{"compound": "protolytic elimination of HI from SiH2I2 + N2H4 to form SiH2INHNH2 in the gas phase", "method": "r²SCAN-D4//ωB97X-D3(BJ)", "enthalpy of reaction at 298 K [kJ mol⁻¹]": 10.3}
{"compound": "Si(100)-(2×1), with one F on each dimer atom", "system": "one impact of a neutral 25 eV Ar atom, incident along the normal, aimed at a point 0.1 Å from the middle of the widest gap between the top atoms, on a line that passes 1.89 Å from Si 1.2 Å below the top and 0.15 Å from Si 2.5 Å below the top, slab at 0 K", "method": "r²SCAN molecular dynamics", "remark": "one trajectory, not a mean", "distance of closest approach between the projectile and any F atom [angstrom]": 2.71, "distance of closest approach between the projectile and any Si atom [angstrom]": 1.61, "peak recoil kinetic energy of any single Si atom in the slab [eV]": 11.71, "peak recoil kinetic energy of any single F atom in the slab [eV]": 0.31}